DFT results

| formula | case | method | remark | interaction energy (0.8 Å apart) [eV] | interaction energy (0.9 Å apart) [eV] | interaction energy (1 Å apart) [eV] | interaction energy (1.1 Å apart) [eV] | interaction energy (1.2 Å apart) [eV] | interaction energy (1.3 Å apart) [eV] |
|---|---|---|---|---|---|---|---|---|---|
| isolated neutral F–Hf diatomic system | lowest electronic state found, relative to the separate atoms | scalar-relativistic ωB97M-V | not checked against measurements; lacks spin-orbit coupling, which matters here | 160.7 | 93.55 | 54.65 | 30.96 | 16.01 | 6.452 |